Simulation summary

AgInZnSiTe4 (space group I-4)
functional: PET-MAD-S 1.6 (machine-learned potential)
frequency of the lowest Γ-point optical mode (negative values denote imaginary frequencies): 35.56 cm⁻¹

TaNbRu4Co2 (space group Pmm2)
functional: SevenNet-0 (machine-learned potential)
frequency of the lowest Γ-point optical mode (negative values denote imaginary frequencies): 81.44 cm⁻¹

Al3S2 (space group R-3m)
functional: DFT (LDA)
frequency of the lowest Γ-point optical mode (negative values denote imaginary frequencies): 111.6 cm⁻¹

Ca2ZrO4 (space group I4/mmm)
functional: SevenNet-l3i5 (machine-learned potential)
frequency of the lowest Γ-point optical mode (negative values denote imaginary frequencies): -139.4 cm⁻¹

PtCoPb2O6 (space group R-3)
functional: PET-OMat-S (machine-learned potential)
frequency of the lowest Γ-point optical mode (negative values denote imaginary frequencies): -43.16 cm⁻¹

Nb6MoCo (space group Pmmm)
functional: MACE-MPA-0 (machine-learned potential)
frequency of the lowest Γ-point optical mode (negative values denote imaginary frequencies): 120.6 cm⁻¹

Al2PAs (space group R3m)
functional: GFN1-xTB (tight binding)
frequency of the lowest Γ-point optical mode (negative values denote imaginary frequencies): 66.69 cm⁻¹

LiVRhTl (space group F-43m)
functional: DFT-PBEsol
frequency of the lowest Γ-point optical mode (negative values denote imaginary frequencies): 166.4 cm⁻¹
birefringence (n_e − n_o): 0.000

Pb3Zn2S5 (space group I-4m2)
functional: DFT-PBEsol
frequency of the lowest Γ-point optical mode (negative values denote imaginary frequencies): -46.42 cm⁻¹
onset of the high-absorption region (α ≥ 10/μm): 1.889 eV
R(589 nm): 38.05 %
refractive index at 589 nm: 3.774
extinction coefficient at 589 nm: 1.255
refractive index at 193 nm: 1.367

Pb2Nd2ZnW2O12 (space group R-3)
functional: MACE-MPA-0+D3(BJ) (machine-learned potential)
frequency of the lowest Γ-point optical mode (negative values denote imaginary frequencies): 52.68 cm⁻¹

VZnCd2Pb3 (space group C2/m)
functional: SevenNet-l3i5 (machine-learned potential)
remark: not the ground state
frequency of the lowest Γ-point optical mode (negative values denote imaginary frequencies): -30.39 cm⁻¹

CrFe5In2 (space group I4/mmm)
functional: PET-OMat-S (machine-learned potential)
frequency of the lowest Γ-point optical mode (negative values denote imaginary frequencies): 72.45 cm⁻¹

Ag3TaSeTe3 (space group R3m)
functional: PET-OMat-S (machine-learned potential)
frequency of the lowest Γ-point optical mode (negative values denote imaginary frequencies): 26.39 cm⁻¹

Sr2Sn2SeS3 (space group I4/mmm)
functional: PET-MAD-S 1.6 (machine-learned potential)
frequency of the lowest Γ-point optical mode (negative values denote imaginary frequencies): -141.9 cm⁻¹

PdPt2Sb2 (space group R-3m)
functional: DFT-PBEsol
frequency of the lowest Γ-point optical mode (negative values denote imaginary frequencies): 75.60 cm⁻¹

Ti2CoSb (space group P21/m)
functional: PET-OMat-S (machine-learned potential)
frequency of the lowest Γ-point optical mode (negative values denote imaginary frequencies): 98.23 cm⁻¹

MgVIr4Ga2 (space group P4/mmm)
functional: MACE-MPA-0 (machine-learned potential)
frequency of the lowest Γ-point optical mode (negative values denote imaginary frequencies): 72.31 cm⁻¹

SnTiVN4 (space group Cmc21)
functional: DFT-PBEsol
frequency of the lowest Γ-point optical mode (negative values denote imaginary frequencies): 90.87 cm⁻¹

Co2Ag2CuRh (space group C2/m)
functional: DFT-PBEsol
frequency of the lowest Γ-point optical mode (negative values denote imaginary frequencies): 24.19 cm⁻¹

C18H10Cl2O2S2 (space group P-1), -3.6% uniaxial strain along [100], other dimensions held
functional: rVV10
frequency of the lowest Γ-point optical mode (negative values denote imaginary frequencies): 62.94 cm⁻¹

C10H6O6 (space group C2/c), at a pressure of 3 GPa
functional: rVV10
frequency of the lowest Γ-point optical mode (negative values denote imaginary frequencies): 75.12 cm⁻¹

GeBi6Te10 (space group R-3m)
functional: PET-MAD-S 1.6+D3(BJ) (machine-learned potential)
frequency of the lowest Γ-point optical mode (negative values denote imaginary frequencies): 12.43 cm⁻¹

Mg4Se2STe (space group I-42m)
functional: PET-OMat-S (machine-learned potential)
frequency of the lowest Γ-point optical mode (negative values denote imaginary frequencies): 70.14 cm⁻¹

SrCaSn2O6 (space group P4/mmm)
functional: DFT-PBEsol
frequency of the lowest Γ-point optical mode (negative values denote imaginary frequencies): -206.2 cm⁻¹
mean clamped-ion dielectric constant: 4.233
isotropically averaged refractive index n(λ → ∞): 2.058